formula, symmetry, method, remark, result
Co2Ga2Ge, P-3m1, SG4, -, calculated band gap 0.0 eV
Ga4Zn2Rh8MgLi, I4/mmm, DFT-LDA, doubtful: it includes the strain energy of another functional's geometry, energy of formation -0.6 eV/atom